Calculated properties

Bi₄GaIn₆S₁₈Tl (Pm, no. 6) by HSE06+D3 => cell volume per atom 22.2 Å3/atom
TiFe3Co8Si4 (Pm-3m) by r²SCAN => cell volume per atom 11.2 Å3/atom